DD-RSH-CAM with spin-orbit coupling run on Ruddlesden–Popper Cs2SnI2Cl2 (I4/mmm) finished: theoretical band gap = 2.54 eV; vs measured: optical gap 2.62 eV (powder, diffuse reflectance)
PBEsol run on LiNi2CuB2 (P6_222) finished: mass density = 6.02 g cm⁻³, electronic DOS g(E_F) = 0.20 per eV per atom
PBE run on Tl2WO4 (P-3m1) finished: V/N = 21.6 Å3/atom
r2SCAN run on CsLi3Hg2S4 (I-4m2) finished: V/N = 23.1 Å3/atom
r2SCAN run on FeCoAl2 (I4/mmm) finished: mass density = 5.88 g cm⁻³, atomization energy per atom = 4.51 eV atom⁻¹, electronic DOS g(E_F) = 0.22 per eV per atom
r2SCAN+U run on NiPd2F6 (P4_2/mnm) finished: ΔH_f = -1.70 eV atom⁻¹
r2SCAN run on Sc2Zr2As3S (P4/mmm) finished: bulk modulus = 111 GPa
r2SCAN+U run on TlFe(SO4)2 (C2/m) finished: theoretical band gap = 2.15 eV